Simulation summary

transition-state theory on rev-vdW-DF2//r2SCAN+rVV10 predicts that the reaction RuCp2 → C10H9Ru* + H* (by C-H scission; RuCp2 = bis(cyclopentadienyl)ruthenium) at a full inhibitor layer of pyridine (bound by pyridine → C5H4N* + ½ H2; 4.7 per nm²), less one molecule per cell, on pristine Cu(111) (in-plane cell area 1.48 nm², pressure of the gas 10 Pa) (remark: not checked against measurements; assumes that the H is carried off; with estimated vibrations) has a log10 of the net rate per site in s⁻¹, ignoring competing reactions (150 °C) of -16.3, a log10 of the net rate per site in s⁻¹, ignoring competing reactions (250 °C) of -13.1 and a log10 of the net rate per site in s⁻¹, ignoring competing reactions (350 °C) of -10.9.
r2SCAN ΔSCF on r2SCAN+rVV10 geometries predicts that a C atom (in C3H6O2; bonded to 2 O and C, and to Si of the surface) of reacted EtCOOH (inserted into a surface Si-Si bond) on Si(100)-(2×1) with the dangling bond of every dimer atom saturated by one H (adsorbate coverage of 0.85 per nm²) (remark: not checked against measurements; other products may be lower) has a core-level C 1s binding-energy shift (relative to C bonded to 2 O and C in gaseous EtCOOH) of -3.14 eV, an initial-state part of the C 1s shift (relative to C bonded to 2 O and C in gaseous EtCOOH) of -0.19 eV and a final-state (screening) part of the C 1s shift (relative to C bonded to 2 O and C in gaseous EtCOOH) of -2.95 eV.
transition-state theory on rev-vdW-DF2//r2SCAN+rVV10 predicts that the reaction HfCl4 → HfCl3* + Cl* at a full inhibitor layer of bis(dimethylamino)dimethylsilane (bound by SiMe2(NMe2)2 → SiC6H17N2* + ½ H2; 0.7 per nm²) on bare Co(0001) (1.47 nm² cell, gas at 10 Pa) (remark: not checked against measurements; with estimated vibrations) has a Arrhenius activation energy of the reaction from the adsorbed state (250 °C) of 0.28 eV, a log10 of the rate constant of the reaction from the adsorbed state in s⁻¹ (250 °C) of 10.4, a log10 of the reverse rate constant in s⁻¹ (250 °C) of 9.2 and a log10 of the forward rate per site in s⁻¹, ignoring the reverse reaction (250 °C) of 4.1.
HSE06-D3(BJ)//r2SCAN+rVV10 predicts that the reaction O-H* + acetone → O-(acetone·H)* on methylated amorphous SiO2 with 2.8 Si-CH3/nm² and 1.4 OH/nm² (model of SiOCH) (slab cell with a surface area of 1.45 nm²) (remark: not checked against measurements; one patch of a glass that a learned potential made; the slab may have a lower form) has a reaction energy (from the separated reactants to the adsorbed products) of -0.49 eV.